Calculated properties

crystal & space group & case & method & remark & result \\
\hline
Ge–O bond-breaking reaction between the F⁻ ion and GeH₃-OH under aqueous conditions & - & explicit solvation by 3 further H2O, 1 mol dm⁻³ etchant, by an associative mechanism & PBE0-D3(BJ)/SMD//B3LYP-D4 & this method missed its lab check; no saddle was found, so a constrained structure stands in for it; in ωB97M-V/SMD it lies below a neighboring minimum, so is no barrier from that side; a structure keeps a stray imaginary mode & Gibbs energy of the Ge–O cleavage/H-transfer transition state TS2 at 25 °C relative to the reactants at infinite separation 79.9 kJ/mol \\
α-cristobalite SiO2(101) with 4.9 single silanols per nm² & - & band of the Hf-N stretch of N bonded to two C and Hf (mixed with the torsion of CH3 bonded to C; one mode per cell) at the reacting site after the step O-H* + Hf(NEt2)4 → O-Hf(NEt2)3* + HNEt2, 1.6 nm² cell & PBEsol & not checked against measurements; the product may have lower forms; less sure, as it couples to atoms that were held & IR intensity per cell from the dynamic dipole normal to the surface 1.3 km/mol \\
theta-Al2O3 & C2/m & Mg on Al's site next to a vacancy of Al, charge -1, spin 3/2, on the Al site with 4 O at a mean 1.77 Å and the Al site with 6 O at a mean 1.93 Å, about Cs symmetry, nucleus: Al with 6 O at 1.80 to 1.99 Å, part of the defect, 6.25 Å from the atom with the most spin & DD-PBE0 on HSE06 geometries & the ground state is unsure; the isotropic part lacks core polarization & isotropic component of the aluminum-27 hyperfine interaction -4.91 MHz; b(²⁷Al) = (A∥ − A_iso)/2 0.26 MHz \\
amorphous indium zinc oxide with an atomic In:Zn ratio of 2:1 & - & In atom (bonded to 6 O at 2.08 to 2.32 Å), pristine, quenched model 5 & r2SCAN with semicore states & such values missed their lab check, which had only other elements; a learned potential made the glass & indium-115 quadrupolar coupling C_Q -202 MHz \\
hexagonal lanthanum oxide & - & nitrogen–fluorine complex (N_O–F_O), 0 charge state, O sites with CN = 6 and CN = 4, Cs symmetry & PBEsol at r2SCAN's lattice & - & average distance between the defect N atom and 4 neighboring La atoms 2.351 Å; average distance between the defect F atom and 6 neighboring La atoms 2.810 Å \\
amorphous mixed oxide of indium, gallium and zinc in the atomic proportions 4:1:1 & - & In atom (bonded to 6 O; 3.66 Å from the defect) at an O vacancy holding one H (charge -1; as H on metal; the missing O was bonded to 4 In; nearest metals In at 1.6 Å, In at 2.0 Å, In at 2.3 Å, In at 2.7 Å and In at 3.8 Å) & r²SCAN & not checked against measurements; a learned potential made the glass; it may ionize in a larger cell; metals trap two of the electrons, and in HSE06 such forms are almost never as stable as charge +1; without the cell's charged background, about 0.2 eV higher per unit of positive charge; with the core hole its sign may differ & initial-state In 1s core-level binding energy shift relative to the In average in the defect-free film -0.27 eV; In 1s binding energy shift in the initial-state approximation, relative to the same atom without the defect -0.42 eV \\
gaseous BMe(OEt) & - & name: ethoxo(methyl)boron & G0W0@ωB97X-D3(BJ)//ωB97X-D3(BJ) & not checked against measurements & BE of occupied level 7 (levels counted from the highest, degeneracies grouped) 13.9 eV; BE of occupied level 8 (levels counted from the highest, degeneracies grouped) 14.1 eV; BE of occupied level 9 (levels counted from the highest, degeneracies grouped) 14.2 eV; BE of occupied level 10 (levels counted from the highest, degeneracies grouped) 14.3 eV; BE of occupied level 11 (levels counted from the highest, degeneracies grouped) 14.6 eV; BE of occupied level 12 (levels counted from the highest, degeneracies grouped) 15.2 eV \\
ordered Hf₀.₅Zr₀.₅O₂ & Pc, no. 7 & yttrium–carbon complex (Y_Zr–C_O), polar orthorhombic phase, Hf and Zr in alternate (001) planes, charge 0, spin 1/2, on the O site with 2 Hf and 1 Zr at a mean 2.11 Å, about C1 symmetry, nucleus: Zr with 7 O at 2.00 to 2.27 Å and 1 C at 2.73 Å, 2.73 Å from the atom with the most spin & HSE06 & this charge is never the stable one; the isotropic part lacks core polarization & Zr-91 spin-dipolar hyperfine constant A_dip (A∥ = A_iso + 2A_dip) -1.04 MHz \\
hydrogen-passivated Ge(100)-2×1 surface with a single H on every dimer atom & - & surface Ge atom (bonded to 3 Ge, and to C of the adsorbate; level with the adsorbate-free surface's top heavy atom) beside the adsorbed product of the step Ge-H* + AlMe2(OiPr) → Ge-Me* + AlHMe(OiPr), surface concentration Γ = 0.78 nm⁻² & r2SCAN+rVV10 & the product may have lower forms & shortest Ge–Ge bond length 2.45 Å; max. Ge-Ge bond distance 2.50 Å; Ge(surface)-C(adsorbate) bond distance 1.97 Å \\
amorphous ZrO2 on amorphous SiO2 & - & O atom (bonded to 1 Si at 1.63 Å and 2 Zr at 2.20 to 2.26 Å; 4.5 Å from the defect's centre; 0.9 Å into the amorphous ZrO2 from the interface) at an O vacancy (charge 0; 3.1 Å into the amorphous SiO2 from the interface) in a stack & PBEsol ΔSCF on HSE06 geometries & atoms' shifts narrowly missed their lab check; one small model of the interface & XPS binding-energy shift of O 1s from the same atom's defect-free value -0.04 eV; O 1s binding-energy shift excluding final-state screening, vs. the same atom with no defect -0.01 eV; O 1s chemical shift due to final-state effects, relative to the same atom in the defect-free system -0.03 eV \\
amorphous indium zinc oxide with an atomic In:Zn ratio of 5:1 & - & In atom (bonded to 5 O; 3.56 Å from the defect) at interstitial H (charge -1; as a hydroxyl; nearest metals Zn at 2.5 Å, Zn at 2.6 Å, In at 2.7 Å, In at 2.7 Å and In at 2.8 Å) & HSE06 on r2SCAN geometries & such values missed their lab check, which had only other elements; a learned potential made the glass; it may ionize in a larger cell; metals trap two of the electrons, and in HSE06 such forms are almost never as stable as charge +1 & indium-115 quadrupolar coupling C_Q 141 MHz \\
Ru(cyclo[CCHCHCHCHCH]) adsorbed on Ru/Si-terminated CsCl-type RuSi(110) precovered with 14.4 Si per nm² & - & 0.97 nm² cell & rev-vdW-DF2 & this method missed its lab check on clean surfaces; the surface itself rearranges; it binds differently on the clean surface & weakening of adsorption relative to the clean surface (positive if weaker) -1.48 eV \\